DFT results

PBEsol predicts that the tin germanide SnGe (No. 53) (-1% uniaxial strain along [010]) (remark: without LO-TO splitting) has a highest-frequency Γ mode without LO–TO splitting of 261 1/cm. r²SCAN predicts that the cesium scandium sulfide CsScS2 (No. 164) (remark: without LO-TO splitting) has a highest-frequency Γ mode without LO–TO splitting of 323 1/cm. PET-OMAD-S (machine-learned potential) gives the yttrium thallium zirconium telluride Y3Tl3ZrTe8 (No. 166) (remark: without LO-TO splitting) a highest-frequency Γ mode without LO–TO splitting of 188 1/cm. optB88-vdW predicts that RbICl2 (No. 194) (remark: without LO-TO splitting) has a highest-frequency Γ mode without LO–TO splitting of 273 1/cm. PET-OMat-S (machine-learned potential) gives Zr2Cu4ZnAl intermetallic (No. 164) (remark: without LO-TO splitting) a highest-frequency Γ mode without LO–TO splitting of 306 1/cm. PET-OMAD-S (machine-learned potential) gives PbSiGe2 (No. 12) (on the lattice of SnSiGe2) (remark: without LO-TO splitting) a highest-frequency Γ mode without LO–TO splitting of 380 1/cm. PBEsol gives CaMo2O5 (P21/m) (-1.5% biaxial strain in the (100) plane) (remark: doubtful: it relaxed to a cell whose proportions differ from the given one's by over 8%; without LO-TO splitting) a highest-frequency Γ mode without LO–TO splitting of 842 1/cm. LDA gives RuAl3 intermetallic (No. 223) (remark: without LO-TO splitting) a highest-frequency Γ mode without LO–TO splitting of 582 1/cm. PET-OMat-S (machine-learned potential) gives InGa2AlN2As2 (No. 6) (remark: without LO-TO splitting) a highest-frequency Γ mode without LO–TO splitting of 512 1/cm. PET-OMat-S (machine-learned potential) gives CsZnSb (F-43m) (remark: without LO-TO splitting) a highest-frequency Γ mode without LO–TO splitting of 99 1/cm. PBEsol gives the gold gallium oxide AuGaO2 (No. 166) (remark: without LO-TO splitting) a highest-frequency Γ mode without LO–TO splitting of 658 1/cm. r²SCAN predicts that Hg2Zn2S3Te (No. 156) (remark: without LO-TO splitting) has a highest-frequency Γ mode without LO–TO splitting of 319 1/cm.